Compound & Space group & System & Method & Calculated largest Eg near the Fermi energy [eV] & Calculated gap between the highest occupied and lowest unoccupied levels [eV] \\
\hline
Na2ScAgF6 & R3 & H substituting for F (4-fold site), 1 in 24 & r2SCANh & 4.485 & 4.485 \\